Calculated properties

Q: What does rev-vdW-DF2 give for Hf in place of one Ni atom 5.0 Å below the Ni/Si-terminated NiSi(010) surface (axes b < a < c)?
A: The z(Hf) − z(top atoms of clean surface) is -4.82 Å, the deviation of the hafnium atom from the regular lattice position is 0.33 Å, the nearest Hf–Si separation is 2.54 Å, the nearest Hf–Ni separation is 2.62 Å, the q_Bader(Hf) is 1.23 e and the greatest distance moved by a host atom is 0.46 Å.

Q: What does rev-vdW-DF2 give for the RuAl(110) slab with one Hf atom substituted at the Ru site 2.1 Å below its Al/Ru-terminated surface?
A: The z(Hf) − z(top atoms of clean surface) is -1.83 Å, the deviation of the hafnium atom from the regular lattice position is 0.28 Å, the nearest Hf–Ru separation is 2.59 Å, the nearest Hf–Al separation is 2.75 Å, the q_Bader(Hf) is 1.17 e and the greatest distance moved by a host atom is 0.49 Å.